Simulation summary

formula; space group; case; functional; remark; result
Bi2ZnS4; #122; -; PET-OMAD-S (machine-learned potential); -; volume per atom 25.4 A^3/atom
FeNiB2; #11; (010) face, thickness t = 7.5 Å; PBEsol; doubtful; IP 5.35 eV
Mg6SeSTe4; #12; -; revPBE; -; volume per atom 25.2 A^3/atom
TaW; #65; (100) face, thickness t = 8.0 Å; r2SCAN; -; surface energy σ 3.65 J m⁻²